Calculations on the 10 O atoms (those within 4 Å of the defect) at an O vacancy (charge +2; the missing O was bonded to 2 In and 1 Ga; nearest metals In at 2.4 Å, Ga at 2.5 Å, In at 2.6 Å, Ga at 3.2 Å and In at 3.4 Å) in underdense amorphous InGaZnO4 of density 5.24 g/cm³ with r²SCAN (remark: not checked against measurements; a learned potential made the glass; without the cell's charged background, about 0.2 eV higher per unit of positive charge) yield a site-averaged initial-state O 1s CLBE shift relative to the same sites without the defect of 0.58 eV.